When the 119Sn Mössbauer spectrum of Sc2Zr4Sn3N3 in C2/c is calculated with DFT (r2SCAN), the average Mössbauer isomer shift (IS) referenced to CaSnO₃ or SnO₂ is 2.05 mm/s.

When the 119Sn Mössbauer parameters of orthorhombic intermetallic SrRu₃Sn₆ in Cmcm is calculated with DFT (r2SCAN), the average Mössbauer isomer shift (IS) referenced to CaSnO₃ or SnO₂ is 1.99 mm/s.

We ran DFT (r2SCAN) on the 119Sn Mössbauer spectrum of Ba2PtSn3 in Fmmm and found that its average Mössbauer isomer shift (IS) referenced to CaSnO₃ or SnO₂ is 2.01 mm/s.

When the 119Sn Mössbauer parameters of monoclinic intermetallic SrCuSn₄ in P2₁/m is calculated with DFT (r2SCAN), the average Mössbauer isomer shift (IS) referenced to CaSnO₃ or SnO₂ is 2.40 mm/s.

When the 119Sn Mössbauer spectrum of U3Rh4Sn13 in Pm-3n is calculated with DFT (r2SCAN), the average Mössbauer isomer shift (IS) referenced to CaSnO₃ or SnO₂ is 2.10 mm/s.

We ran DFT (r2SCAN) on the 119Sn Mössbauer spectrum of MgNi15Sn4 in P4/mmm and found that its average Mössbauer isomer shift (IS) referenced to CaSnO₃ or SnO₂ is 1.41 mm/s.

We ran r2SCAN+rVV10 on the 119Sn Mössbauer spectrum of AgSn3Se4 in Cmmm and found that its average Mössbauer isomer shift (IS) referenced to CaSnO₃ or SnO₂ is 3.38 mm/s.

When the 119Sn Mössbauer parameters of rhombohedral Sn₃Se₄ (tin selenide) in R-3m is calculated with r2SCAN+rVV10, the average Mössbauer isomer shift (IS) referenced to CaSnO₃ or SnO₂ is 2.88 mm/s.